{"compound": "SnGeSi10", "space_group": "P3m1, #156", "method": "GFN1-xTB (tight binding)", "shear modulus (VRH average) [GPa]": 36.97, "VRH Young's modulus [GPa]": 95.98, "stiffness matrix element C11 [GPa]": 131.7, "stiffness matrix element C12 [GPa]": 56.45, "stiffness matrix element C13 [GPa]": 45.85, "stiffness matrix element C33 [GPa]": 153.2}
{"compound": "hexagonal Sb2Te", "system": "under +4.5% shear between [11-20] and [1-100]", "method": "HSE06+D3(BJ)", "computed VBM–CBM gap [eV]": 0.0}
{"compound": "USnS", "space_group": "P4/nmm, #129", "method": "DFT (PBEsol)", "lowest Γ-point phonon frequency excluding acoustic modes (imaginary reported as negative) [cm⁻¹]": 62.48}
{"compound": "Sr3Fe2O4I2", "space_group": "I4/mmm, #139", "method": "DFT-LDA", "total magnetic moment per atom [μB per atom]": 0.6}
{"compound": "NaTbS2", "space_group": "R-3m, #166", "method": "DFT (PBEsol)", "a [Å]": 3.956, "lattice constant c [Å]": 19.71, "density ρ [g cm⁻³]": 4.589, "mean nearest-neighbour distance [Å]": 2.773, "lab value": "a = 3.989, c = 19.87 Å (α-NaFeO2 type, X-ray diffraction)"}
{"compound": "Sn2As2Te5", "space_group": "P3m1, #156", "system": "P3m1 atomic arrangement with 36% mixed pairs", "method": "rev-vdW-DF2", "E_f [eV/atom]": -0.1}
{"compound": "As8S9", "space_group": "R-3m, #166", "method": "HSE06+D3(BJ)", "computed min. direct gap [eV]": 0.435}
{"compound": "Mo2Co4PtGeSi4", "space_group": "I4mm", "method": "PBEsol+DMFT", "maximum dynamically screened moment of a d shell in the paramagnetic state [Bohr magnetons]": 0.298, "max. d-shell μ_inst [Bohr magnetons]": 1.762, "quasiparticle mass renormalization": 1.338}
{"compound": "Cu2CoAl4", "space_group": "P4/mmm, #123", "method": "r2SCAN+rVV10", "E_f [eV/atom]": -0.3}
{"compound": "Ge2Si2C", "space_group": "Imm2, #44", "system": "biaxial ε∥ = -2.4%, (100) plane", "method": "PET-OMat-S (machine-learned potential)", "V/N [Å3/atom]": 17}
{"compound": "BaTiIrGa", "space_group": "F-43m, #216", "method": "r2SCAN0", "computed VBM–CBM gap [eV]": 1.1}
{"compound": "La2YIn3S6", "space_group": "C2/m, #12", "method": "optB88-vdW", "hole effective mass mh* harmonically averaged over directions [m_e]": 0.366}